Computed values

With GGA-PBEsol, we obtain for the (110) surface of zinc-blende InSb (F-43m) (11.5 Å film) a mean distance to the closest neighbouring atom of 2.810 angstrom, an extent of the slab's atomic coordinates along the surface normal of 9.778 angstrom and a shortest interatomic distance of 2.791 angstrom.

Calculations on the B2 HfCo(1 1 0) surface (Pm-3m, no. 221) (slab thickness = 11.2 Å) with GGA-PBE yield a mean distance to the closest neighbouring atom of 2.643 angstrom, an extent of the slab's atomic coordinates along the surface normal of 8.982 angstrom and a shortest interatomic distance of 2.524 angstrom.

With GGA-PBEsol, we obtain for the B1 LuSe(1 1 0) surface (slab thickness = 5.9 Å) a mean distance to the closest neighbouring atom of 2.723 angstrom, an extent of the slab's atomic coordinates along the surface normal of 4.093 angstrom and a shortest interatomic distance of 2.665 angstrom.

Calculations on a (11-20) slab of BaHfO<sub>2</sub> (barium hafnium oxide) (R3m, no. 160) (slab thickness = 3.7 Å) with GGA-PBE yield a mean distance to the closest neighbouring atom of 2.098 angstrom, an extent of the slab's atomic coordinates along the surface normal of 2.732 angstrom and a shortest interatomic distance of 1.915 angstrom.

With PBE+D3(BJ), we obtain for a sheet of CdMgCl4 (C2/m) (2 layers) a mean distance to the closest neighbouring atom of 2.543 angstrom, a thickness between the outermost atoms of 8.760 angstrom and an average spacing between neighboring layers of 5.887 angstrom.

Calculations on a (0001) slab of Sr<sub>3</sub>CrN<sub>3</sub> (strontium chromium nitride) (P6<sub>3</sub>/m, no. 176) (slab thickness = 10.5 Å) with GGA-PBE (remark: doubtful) yield a mean distance to the closest neighbouring atom of 2.113 angstrom, an extent of the slab's atomic coordinates along the surface normal of 7.830 angstrom and a shortest interatomic distance of 1.726 angstrom.

Calculations on the (11-20) surface of In5PAsSb3 (R3m) (6.7 Å film) with GGA-PBEsol yield a mean distance to the closest neighbouring atom of 2.682 angstrom, an extent of the slab's atomic coordinates along the surface normal of 5.228 angstrom and a shortest interatomic distance of 2.516 angstrom.

Calculations on the ordered Zr<sub>0.25</sub>Ti<sub>1.75</sub>N(0 1 0) surface (Amm2, no. 38) (slab thickness = 3.5 Å) with GGA-PBE yield a mean distance to the closest neighbouring atom of 2.030 angstrom, an extent of the slab's atomic coordinates along the surface normal of 2.583 angstrom and a shortest interatomic distance of 1.997 angstrom.

With GGA-PBE, we obtain for a (10-10) slab of InSc<sub>2</sub>N<sub>3</sub> (indium scandium nitride) (P-3m1, no. 164) (slab thickness = 5.6 Å) a mean distance to the closest neighbouring atom of 2.042 angstrom, an extent of the slab's atomic coordinates along the surface normal of 4.510 angstrom and a shortest interatomic distance of 2.016 angstrom.

With GGA-PBE, we obtain for the (11-20) surface of Al4P3As (R3m) (7.9 Å film) a mean distance to the closest neighbouring atom of 2.361 angstrom, an extent of the slab's atomic coordinates along the surface normal of 6.642 angstrom and a shortest interatomic distance of 2.334 angstrom.

With GGA-PBEsol, we obtain for the (101) surface of RuCuAl4 (P4/mmm) (10.0 Å film) a mean distance to the closest neighbouring atom of 2.466 angstrom, an extent of the slab's atomic coordinates along the surface normal of 7.981 angstrom and a shortest interatomic distance of 2.417 angstrom.

With LDA, we obtain for a (10-10) slab of HfZr<sub>2</sub>N<sub>3</sub> (hafnium zirconium nitride) (P-3m1, no. 164) (slab thickness = 5.5 Å) a mean distance to the closest neighbouring atom of 2.063 angstrom, an extent of the slab's atomic coordinates along the surface normal of 4.204 angstrom and a shortest interatomic distance of 2.012 angstrom.

Calculations on the WC-type NbN(11-20) surface (slab thickness = 10.3 Å) with r²SCAN yield a mean distance to the closest neighbouring atom of 2.166 angstrom, an extent of the slab's atomic coordinates along the surface normal of 8.673 angstrom and a shortest interatomic distance of 2.054 angstrom.

Calculations on the ordered InTe<sub>0.5</sub>S<sub>0.5</sub>(1 0 0) surface (Pmn2<sub>1</sub>, no. 31) (slab thickness = 6.3 Å) with GGA-PBEsol yield a mean distance to the closest neighbouring atom of 2.596 angstrom, an extent of the slab's atomic coordinates along the surface normal of 4.813 angstrom and a shortest interatomic distance of 2.373 angstrom.

With GGA-PBEsol, we obtain for a (1 0 0) slab of WSnO<sub>4</sub> (tungsten tin oxide) (Cmmm, no. 65) (slab thickness = 6.8 Å) a mean distance to the closest neighbouring atom of 1.941 angstrom, an extent of the slab's atomic coordinates along the surface normal of 6.800 angstrom and a shortest interatomic distance of 1.837 angstrom.

Calculations on the orthorhombic Cd<sub>2</sub>SnO<sub>4</sub>(0 1 0) surface (slab thickness = 9.9 Å) with GGA-PBEsol yield a mean distance to the closest neighbouring atom of 2.101 angstrom, an extent of the slab's atomic coordinates along the surface normal of 8.632 angstrom and a shortest interatomic distance of 2.040 angstrom.

Calculations on the intermetallic Ti<sub>2</sub>CoAl<sub>3</sub>(1 1 0) surface (P4mm, no. 99) (slab thickness = 8.2 Å) with GGA-PBEsol yield a mean distance to the closest neighbouring atom of 2.539 angstrom, an extent of the slab's atomic coordinates along the surface normal of 6.676 angstrom and a shortest interatomic distance of 2.331 angstrom.

With GGA-PBEsol, we obtain for a (1 1 0) slab of CoNiSi<sub>4</sub> (cobalt nickel silicide) (I4<sub>1</sub>/amd, no. 141) (slab thickness = 5.7 Å) a mean distance to the closest neighbouring atom of 2.288 angstrom, an extent of the slab's atomic coordinates along the surface normal of 3.819 angstrom and a shortest interatomic distance of 2.263 angstrom.

With LDA, we obtain for a (0 1 0) slab of Ti<sub>3</sub>Cr<sub>3</sub>S (titanium chromium sulfide) (Cm, no. 8) (slab thickness = 11.4 Å) (remark: doubtful) a mean distance to the closest neighbouring atom of 2.310 angstrom, an extent of the slab's atomic coordinates along the surface normal of 10.17 angstrom and a shortest interatomic distance of 2.215 angstrom.

With r²SCAN, we obtain for a (0 1 0) slab of demicheleite-(I) (BiSI) (slab thickness = 6.3 Å) a mean distance to the closest neighbouring atom of 2.703 angstrom, an extent of the slab's atomic coordinates along the surface normal of 4.263 angstrom and a shortest interatomic distance of 2.395 angstrom.

Calculations on a (0 1 0) slab of Cs<sub>2</sub>HfS<sub>3</sub> (cesium hafnium sulfide) (P2<sub>1</sub>/m, no. 11) (slab thickness = 3.9 Å) with GGA-PBEsol yield a mean distance to the closest neighbouring atom of 2.713 angstrom, an extent of the slab's atomic coordinates along the surface normal of 3.629 angstrom and a shortest interatomic distance of 2.336 angstrom.

Calculations on a free-standing 2D crystal of ordered MoSe<sub>0.5</sub>Te<sub>1.5</sub> (P2<sub>1</sub>/m, no. 11) (2-layer-thick film) with rev-vdW-DF2 yield a mean distance to the closest neighbouring atom of 2.635 angstrom, a thickness between the outermost atoms of 10.61 angstrom and an average spacing between neighboring layers of 6.946 angstrom.

Calculations on the intermetallic InCo(1 1 0) surface (Pm-3m, no. 221) (slab thickness = 13.0 Å) with GGA-PBEsol yield a mean distance to the closest neighbouring atom of 2.625 angstrom, an extent of the slab's atomic coordinates along the surface normal of 11.27 angstrom and a shortest interatomic distance of 2.548 angstrom.

With r²SCAN, we obtain for a (11-20) slab of Rb<sub>2</sub>PtC<sub>2</sub> (rubidium platinum carbide) (P-3m1, no. 164) (slab thickness = 5.5 Å) a mean distance to the closest neighbouring atom of 2.070 angstrom, an extent of the slab's atomic coordinates along the surface normal of 3.455 angstrom and a shortest interatomic distance of 1.270 angstrom.

Calculations on the ordered In<sub>0.75</sub>Ga<sub>0.25</sub>P(0 1 0) surface (Cm, no. 8) (slab thickness = 8.2 Å) with r²SCAN yield a mean distance to the closest neighbouring atom of 2.438 angstrom, an extent of the slab's atomic coordinates along the surface normal of 6.829 angstrom and a shortest interatomic distance of 2.323 angstrom.

With GGA-PBE, we obtain for the ordered YSc<sub>1.5</sub>Al<sub>0.5</sub>N<sub>3</sub>(0 1 0) surface (C2/m, no. 12) (slab thickness = 4.9 Å) a mean distance to the closest neighbouring atom of 2.169 angstrom, an extent of the slab's atomic coordinates along the surface normal of 3.267 angstrom and a shortest interatomic distance of 2.104 angstrom.

With GGA-PBEsol, we obtain for the (010) surface of Lu3Pt2NiBi3 (Imm2) (20.6 Å film) a mean distance to the closest neighbouring atom of 2.744 angstrom, an extent of the slab's atomic coordinates along the surface normal of 18.64 angstrom and a shortest interatomic distance of 2.622 angstrom.

Calculations on a (100) thin film of ZrO<sub>2</sub> (zirconium oxide) (t ≈ 9 Å, outermost Zr atoms replaced with Ti) with GGA-PBE yield a mean distance to the closest neighbouring atom of 1.973 angstrom, a thickness between the outermost atoms of 7.178 angstrom and a distance from a substituted site to the nearest host atom in the film of 1.866 angstrom.

With GGA-PBEsol, we obtain for the Heusler ZrCu<sub>2</sub>Al(1 1 0) surface (Fm-3m, no. 225) (slab thickness = 6.6 Å) a mean distance to the closest neighbouring atom of 2.639 angstrom, an extent of the slab's atomic coordinates along the surface normal of 4.389 angstrom and a shortest interatomic distance of 2.628 angstrom.

Calculations on the α-PbO2-type SnO<sub>2</sub>(0 0 1) surface (Pbcn, no. 60) (slab thickness = 7.9 Å) with GGA-PBEsol yield a mean distance to the closest neighbouring atom of 2.017 angstrom, an extent of the slab's atomic coordinates along the surface normal of 7.088 angstrom and a shortest interatomic distance of 1.972 angstrom.

With GGA-PBEsol, we obtain for the W<sub>3</sub>Ge<sub>2</sub>Si<sub>4</sub>(1 0 0) surface (C2/m, no. 12) (slab thickness = 11.9 Å) a mean distance to the closest neighbouring atom of 2.506 angstrom, an extent of the slab's atomic coordinates along the surface normal of 11.36 angstrom and a shortest interatomic distance of 2.343 angstrom.

With GGA-PBEsol, we obtain for the (10-10) surface of Ti2Ga (P63/mmc) (11.6 Å film) a mean distance to the closest neighbouring atom of 2.590 angstrom, an extent of the slab's atomic coordinates along the surface normal of 10.36 angstrom and a shortest interatomic distance of 2.548 angstrom.